DFT results

| Compound | Case | Functional | Remark | Result |
|---|---|---|---|---|
| amorphous TiO2 film surface with an areal OH density of 4.1/nm² | reaction [C5H7O2]* + MoCl5 → Cl* + [C5H7O2]MoCl4* at a full inhibitor layer of acetylacetone (enol) (bound by Hacac + OH* → C5H7O2* + H2O; 2.0 per nm²), 1.46 nm² cell | rev-vdW-DF2//r²SCAN+rVV10 | not checked against measurements; in the adsorbed product the ligand only bridges to the surface; one patch of a glass that a learned potential made | reaction energy to the adsorbed products, relative to the separated reactants -0.90 eV |
| Si(100)-(2×1), with one H on each dimer atom | reaction Si-H* + SiMe3(NMe2) → Si-NMe2* + SiHMe3 (SiMe3(NMe2) = (dimethylamino)trimethylsilane), 1.18 nm² cell | ωB97M-V//r²SCAN+rVV10 | not checked against measurements | reaction energy to the adsorbed products, relative to the separated reactants -0.37 eV; overall energy change of reaction from isolated reactants to isolated products -0.06 eV; energy required to desorb the gaseous product 0.32 eV |